A substitutional Ta impurity at the Zr site adjacent to a substitutional Mg impurity at the Zr site in baddeleyite (ZrO2) (charge -2, spin 1/2, about C1 symmetry, nucleus: Zr with 7 O at 2.07 to 2.26 Å, 3.47 Å from the atom with the most spin) was studied in PBEsol on HSE06 geometries (remark: hardly checked against measurements for such a metal; the isotropic part is numerically unsure by about 3 MHz; the isotropic part lacks core polarization), where its isotropic component of the ⁹¹Zr hyperfine tensor equals -7.02 MHz.
A substitutional Y impurity at the Hf site adjacent to a substitutional W impurity at the Hf site in monoclinic HfO2 (most favourable atomic arrangement for each defect charge) was studied in r²SCAN (remark: the supercell may bias an open shell's anisotropy; not checked against measurements), where its linear strain dependence of the formation energy under in-plane biaxial tension on (001), defect charge -1, Fermi level pinned at the valence band edge equals -112 meV/% and its dE^f/dε under [100] uniaxial tension, charge state -1, E_F = E_V equals -75 meV/%.
Within harmonic transition-state theory on rev-vdW-DF2, the reaction MoCp2Cl2* → MoCpCl2* + (Cp)* on Mo(110) precovered with 9.1 CO per nm² (in-plane cell area 1.75 nm²) (remark: this method missed its lab check on clean surfaces' barriers; an adsorbed state may be short-lived; the barrier may be far too high, as the path may not begin at the reactant's lowest pose; no saddle, and the path may rise further; may be too fast, as any rise to the separated fragments isn't counted) is found to have a log10 of the forward rate constant in s⁻¹ at 200 °C of 2.4, a log10 of the forward rate constant in s⁻¹ at 300 °C of 4.5 and a log10 of the forward rate constant in s⁻¹ at 400 °C of 6.0.
Within r2SCAN ΔSCF on r2SCAN+rVV10 geometries, an F atom (bonded to 3 W of the surface) of reacted CF2 (split into CF (on W) and F (on W)) on bare W(110) (coverage 0.88 per nm²) (remark: not checked against measurements; other products may be lower) is found to have a F 1s binding energy shift relative to F bonded to C in gas-phase CF2 (work function of the adsorbate-free surface added) of -5.70 eV, a F 1s BE shift, initial-state part (adsorbate-free surface WF added, reference: F bonded to C in gas-phase CF2) of -1.13 eV and an electronic relaxation part of the work-function-corrected fluorine 1s XPS shift vs. F attached to C in CF2 vapour (Φ of the adsorbate-free surface added) of -4.57 eV.
Randomly placed Ru atoms on Cu sites in CuAl2 [I4/mcm, tetragonal] (defect-to-lattice-site ratio 6.2:100, corresponding to 19% of the copper positions) was studied in GGA-PBEsol, where its calculated density equals 4.69 g/cm^3 and its (V − V_perfect)/V_perfect at equal number of lattice sites (uncertainty ≥ 0.5 pp) equals 1.3 %.
Within r²SCAN, an O atom (bonded to 3 Ga; 3.05 Å from the defect) at interstitial H (charge -1; as a hydroxyl; nearest metals Ga at 2.4 Å, Ga at 2.5 Å, Ga at 2.7 Å, Ga at 2.7 Å and Ga at 2.8 Å) in amorphous Ga2O3 (remark: such values missed their lab check; a learned potential made the glass; metals trap two of the electrons) is found to have a nuclear quadrupole coupling constant C_Q of ¹⁷O of 5.86 MHz and an EFG asymmetry parameter η of 0.37.
Within transition-state theory on r2SCAN+rVV10, the reaction SiF4(g) → SiF3* + F* (dissociative adsorption) at the two atoms of one dimer (bare Ge and bare Ge) on Ge(001)-(2×1):H surface, apart from the reacting sites (A = 2.56 nm² per surface cell) (remark: this method missed its lab check on barriers) is found to have a log10 of the reaction rate per free site in s⁻¹ from the gas at 1 Torr and 300 °C of -1.8, a log10 of the reaction rate per free site in s⁻¹ from the gas at 1 Torr and 400 °C of -1.2, a log10 of the reaction rate per free site in s⁻¹ from the gas at 1 Torr and 500 °C of -0.8, a log10(k/s⁻¹) from the adsorbed state at 300 °C of 5.9, a log10(k/s⁻¹) from the adsorbed state at 400 °C of 6.7 and a log10(k/s⁻¹) from the adsorbed state at 500 °C of 7.3.
An O atom (neighbours Zn at 2.00 Å (which has 4 O), Zn at 2.00 Å (4 O), Zn at 2.09 Å (4 O), In at 2.16 Å (5 O); 3.21 Å from the defect) at an O vacancy (charge 0; the missing O was bonded to 2 In and 2 Zn; nearest metals In at 1.5 Å, In at 2.0 Å, Zn at 2.5 Å, Zn at 2.9 Å and Zn at 3.0 Å) in amorphous In-Zn-O with In:Zn = 1:3 (1 eV line broadening, absolute energy scale set by the measured peak of ZnO) was studied in r2SCAN with half a core hole (remark: not checked against measurements; a learned potential made the glass; includes a lasting rearrangement of the glass), where its O K-edge XAS peak cross-section (1st of 3 peaks) equals 1.14 Mb, its O K-edge XANES peak height (absolute cross section, 2nd of 3 peaks) equals 1.26 Mb and its O K-edge XANES intensity at the top of peak 3 of 3 (as a cross section) equals 0.50 Mb.
Within HISS, substitutional Cl on the O site in amorphous Ga-Zn-O (Ga:Zn = 1:2) (oxygen position formerly bound to one gallium (1.85 Å) and three zinc atoms (1.97, 2.02, 2.12 Å)) (remark: a learned potential made the glass; not checked against measurements; one site in one model) is found to have a Fermi level, counted upwards from the conduction band minimum, at which the ion takes two electrons and parts into a neutral O vacancy and a distant ion (charge +1) of -0.35 eV.
The reaction O-H* + Ti(NMe2)4 → O-Ti(NMe2)3* + HNMe2 (first ligand exchange) on GaN(0001), with OH on three in four of the top Ga atoms and H2O on the rest (1.05 nm² cell) was studied in r2SCAN+rVV10 (remark: other bonds change too; the polar slab has an unscreened field), where its ΔE_ZPE of the overall reaction, from separated reactants to separated products equals 0.08 eV.
Within r²SCAN, a V_As–H complex near the interface of Al2O3 with As-terminated In0.5Ga0.5As(001) (in the In0.5Ga0.5As, 1.1 Å away from interface 1 with Al2O3, top (001) face, arsenic termination) (remark: one site in one model; not checked against measurements) is found to have a H passivation (binding) energy vs. interstitial H at 9.1 Å depth in In0.5Ga0.5As, E_F − E_VBM = 0 in In0.5Ga0.5As, positive if bound of 1.43 eV, an E_b (positive = bound) vs. H_i at 9.1 Å depth in In0.5Ga0.5As, E_F = (E_V + E_C)/2 of In0.5Ga0.5As of 1.43 eV and an E_b (positive = bound) vs. H_i at 9.1 Å depth in In0.5Ga0.5As, E_F = E_CBM of In0.5Ga0.5As of 1.43 eV.
Within harmonic transition-state theory on RPBE//rev-vdW-DF2, RuO3(OH)(ads) → RuO4(ads) + H(ads) on the Ru(10-11) surface (remark: a bond is so stretched that an adsorbate may be little more than its pieces; the barrier may be far too high, as the path may not begin at the reactant's lowest pose) is found to have a log10 of the forward rate constant in s⁻¹ at 200 °C of -0.7 and a log10 of the forward rate constant in s⁻¹ at 300 °C of 1.7.
Within HSE, polar orthorhombic (Pca21) HfO2 with Al on 6.25% of the cation sites and Mo on 3.12% of the cation sites (fully relaxed, single Hf29Al2MoO64 SQS) (remark: not checked against measurements) is found to have a cell parameter a of 5.284 Å, a unit-cell parameter b of 5.001 Å and a cell length c of 5.046 Å.
A surface Si atom (bonded to 3 Si, and to Zr of the adsorbate; 0.2 Å above the adsorbate-free surface's top heavy atom) beside the adsorbed product of the step Si-H* + ZrCp(NMe2)3 → Si-Zr(C5H5)(NMe2)2* + HNMe2 on (2×1)-reconstructed Si(100) surface with each dimer atom capped by one H (coverage = 0.85/nm2) was studied in HSE06 ΔSCF on r2SCAN+rVV10 geometries (remark: its lab check passed, but had no case like this; the product may have lower forms), where its Si 2p3/2 core-level binding energy (CLBE, from the surface's pre-adsorption vacuum level, aligned to one measured peak) equals 103.59 eV and its Si 2p3/2 binding energy shift relative to the substrate peak equals -0.32 eV.
Within LC-ωPBE-D3(BJ)/SMD//B3LYP-D4, the aqueous cleavage of the Al-O bond of Al(OH)2(H2O)-OAl(OH)2(H2O) (a cluster model of Al2O3) by H3PO4 (3 further explicit waters, etchant at 1 mol/L, a path on which the metal first binds the new group) (remark: this method missed its lab check; includes the metal's uptake of water; the metal may hold too few waters; forms with a further bridge, which can be much lower, were left out) is found to have a Gibbs energy change ΔG for forming the prereaction complex from the separated reactants at 25 °C of -45.9 kJ/mol, a G(TS1) − G(separated reactants) for Al–O formation at 25 °C of -24.6 kJ/mol, a ΔG_TS2 relative to the free reactants (Al-O breaking, T = 25 °C) of -16.2 kJ/mol and a G(product complex) − G(separated reactants) at 25 °C of -57.5 kJ/mol.
Within rev-vdW-DF2 with spin-orbit coupling, a pair of In2S3 monolayers isostructural with α-In2Se3 and stacked fourfold side to fourfold side as AcBbA (lower) and BcCaB (upper) (+2% in-plane biaxial strain, sites labeled bottom to top, uppercase for anions and lowercase for cations) (remark: not checked against measurements; a layer's own planes slip at some shifts, so it may keep its form only by symmetry) is found to have a change in average atomic-site electrostatic potential from the bottom layer to the top layer of 28.6 mV.
gaseous FeI(CO)4 (name: tetracarbonyliodoiron) was studied in G0W0@ωB97X-D3(BJ)//ωB97X-D3(BJ) (remark: not checked against measurements), where its IE of occupied level 1, numbered from the top with degenerate levels merged equals 8.2 eV, its IE of occupied level 2, numbered from the top with degenerate levels merged equals 8.6 eV, its IE of occupied level 3, numbered from the top with degenerate levels merged equals 8.8 eV, its IE of occupied level 4, numbered from the top with degenerate levels merged equals 9.0 eV, its IE of occupied level 5, numbered from the top with degenerate levels merged equals 9.2 eV and its IE of occupied level 6, numbered from the top with degenerate levels merged equals 9.2 eV.
Within PBEsol ΔSCF on r2SCAN geometries, a Hf atom (bonded to 6 O at 2.03 to 2.17 Å; 2.0 Å from the defect's centre; 2.8 Å into the monoclinic HfO2(010) from the electrode's outer plane) at an O vacancy (1.8 Å into the monoclinic HfO2(010) from the electrode's outer plane) in a stack of monoclinic HfO2(010) between W(110) electrodes with 5.6 more O per nm² (remark: atoms' shifts narrowly missed their lab check; one small model of the interface; a final state screened by an electron from the metal, up to 1 eV under the poorly screened one; the oxide's binding energies are probably too high) is found to have a Hf 4f chemical shift with respect to HfF4 vapour (solid's binding energy from the Fermi level, vapour's from the vacuum level) of -9.16 eV.
The band of the O-H stretch of hydrogen-bonded OH bonded to Ga and In (one mode per cell) at the reacting site after the step O-MoO2Cl* + H2O → O-MoO2(OH)* + HCl (earlier: MoO2Cl2 binds at O-H and loses Cl as HCl) on amorphous InGaZnO4 with 6.9 OH per nm² (1.2 nm² cell) was studied in GGA-PBEsol (remark: such values missed their lab check in r2SCAN+rVV10; one small patch, and a learned potential made the glass; the product may have lower forms), where its harmonic frequency ω equals 3404 cm^-1.
Within PBEsol on r2SCAN geometries, vacancy-mediated Sn diffusion in ZrSi2 [Cmcm, orthorhombic] (substitutional on the Si site, bound to V_Si, lattice parameters c < a < b) (remark: the same calculation in r2SCAN missed its lab check) is found to have an activation energy for diffusion with a frozen-in vacancy concentration of 0.89 eV.
Within r2SCAN on HSE06 geometries, a substitutional Ta impurity at the Ti site in rutile TiO2 (charge 0, spin 1/2, about C2v symmetry, nucleus: Ti with 6 O at 2.00 to 2.03 Å, with the most spin) (remark: the defect's images may have set the spin's place) is found to have an atomic spin population (Voronoi partitioning) of 0.483 electrons.
Within LAK on r2SCAN geometries, an O atom (bonded to 4 Zn; 3.01 Å from the defect) at interstitial H (charge -1; as H on metal; nearest metals Zn at 1.6 Å, Zn at 1.7 Å, Zn at 2.5 Å, Zn at 3.0 Å and Ga at 3.0 Å) in amorphous Ga-Zn-O with Ga:Zn = 1:5 (remark: such values missed their lab check; a learned potential made the glass; usually not the lowest form at this charge; includes a lasting rearrangement of the glass) is found to have a nuclear quadrupole coupling constant C_Q of ¹⁷O of 2.26 MHz.
SiCl4 + (CH3)2NNH2 → SiCl3NHN(CH3)2 + HCl (gas-phase protonolysis) was studied in PW6B95-D3(BJ)//ωB97X-D3(BJ), where its H(products) − H(reactants) at 298 K equals 9.4 kJ/mol.
Within r2SCAN-D4/SMD//B3LYP-D4, the aqueous cleavage of the Ta-O bond of TaO(OH)2-OTaO(OH)2 (a cluster model of Ta2O5) by acid hydrolysis with H3O⁺ (2 further explicit waters, etchant at 1 mol/L, hydrolysis) (remark: this method missed its lab check; includes the metal's uptake of water; the metal may hold too few waters; forms with a further bridge, which can be much lower, were left out) is found to have a Gibbs energy change ΔG for forming the prereaction complex from the separated reactants at 25 °C of -79.9 kJ/mol.
Within rev-vdW-DF2 on r2SCAN+rVV10 geometries, the reaction Si-C + CH3OH → Si-OCH3 + H-C of one molecule with one Si-C bond in hydrogen-free silicon oxycarbide glass with 9 atomic percent carbon (simulated as Si42C10O64) (lowest of all such bonds tested) (remark: barely checked against measurements; the glass is a bond-switching model; probably about 0.2 eV too low, to judge by coupled cluster on molecules) is found to have an E_TS (vs. free gas + empty glass) of 0.30 eV.
Within rev-vdW-DF2, NHN on Ir(100) is found to have a q_ads (Bader) of -0.72 e, an adsorption-induced work function change at a coverage of one adsorbate per 1.19 nm² of -0.35 eV and a largest harmonic frequency of the adsorbed species of 3336 cm^-1.
the aqueous [CeF4(H2O)4]/[CeF4(H2O)3]⁻ couple with release of H2O was studied in r2SCAN-D4/SMD//B3LYP-D4 with no outer waters and a literature proton hydration energy (remark: the same calculation in ωB97M-V/SMD missed its lab check; the method's mean absolute error on like measurements is 0.26 V; Ce's f orbital was held fixed, which can move it by several kJ/mol), where its E°_red (vs. SHE) equals -0.41 V.
A substitutional Ti impurity at the Hf site adjacent to a substitutional Sr impurity at the Hf site in HfZrO4 [Pc, monoclinic] (polar orthorhombic, layer-by-layer Hf/Zr ordering on (001), defect charge -2) was studied in r²SCAN (remark: such values missed their lab check), where its O 1s initial-state CLS (binding-energy scale, perfect-crystal reference) of one atom at a distance of 4.2 Å from the defect centre equals -0.53 eV.
gaseous MnCp(C2H4)(CO)2⁻ (in loosely held pieces, anion of: dicarbonyl(cyclopentadienyl)(ethylene)manganese) was studied in ωB97M-V//ωB97X-D3(BJ), where its GS spin multiplicity equals 2.
the reaction AlH3(N(CH3)3)* → AlH2(N(CH3)3)* + H* on Al-terminated Al3Ta(110) precovered with 3.6 N(CH3)2 per nm² (1.4 nm² cell) was studied in RPBE//rev-vdW-DF2 (remark: an adsorbed state may be short-lived; the layer rearranges into a higher form than its reference, and a lower one may exist; only an estimate, as no saddle converged; the reactant is unbound in this method, so this means little), where its forward barrier E_a,fwd, referenced to the adsorbed reactant equals 0.56 eV.
Within PBEsol on HSE06 geometries, an O vacancy with added 2 H (charge +2; 1.4 Å into the amorphous InGaZn4O7 from the interface; nearest its centre are H at 1.2 Å, H at 1.7 Å and O at 2.0 Å) in a stack of amorphous HfO2 on amorphous InGaZn4O7 (remark: atoms' shifts narrowly missed their lab check; one small model of the interface; includes a wider rearrangement of the stack; atoms move off their sites) is found to have an initial-state O 1s BE shift due to the defect for the atom with the lower of 2 distinct values 3.0 Å from its center of -0.30 eV, a defect-induced ΔE_B(O 1s) (initial state, one atom 3.0 Å from the defect center, higher of 2 distinct values there) of 0.58 eV, a defect-induced initial-state O 1s CLS of a single atom at 3.2 Å from the centre of the defect of 0.23 eV, a defect-induced initial-state Hf 4f CLS of a single atom at 3.2 Å from the centre of the defect of -0.01 eV, a defect-induced initial-state Zn 2p CLS of a single atom at 3.4 Å from the centre of the defect of 0.24 eV and a defect-induced initial-state Hf 4f CLS of a single atom at 3.5 Å from the centre of the defect of 0.61 eV.
Within ωB97M-V/C-PCM//B3LYP-D4, Ge–O bond cleavage in Ge(OH)3-OGe(OH)3 (a cluster model of GeO2) by F⁻ in aqueous solution (cluster-continuum, 1 added explicit waters, etchant at 1 M, addition–elimination via an adduct) (remark: this method missed its lab check; with so few waters the barrier may be far off) is found to have an effective activation Gibbs energy at 25 °C (maximum rise above the lowest preceding minimum, reactants included) of 62.6 kJ/mol and a log10 k (Eyring, per bond, k in s⁻¹, 25 °C, 1 M etchant) of 1.8.